First-principles data

We ran r2SCAN on the (001) surface of ZrTiSn in P4/nmm (7.7 Å film) and found that its work function is 3.59 eV.
We ran r2SCAN on the (001) surface of K3WS4 in I-43m (15.2 Å film) and found that its work function is 3.15 eV.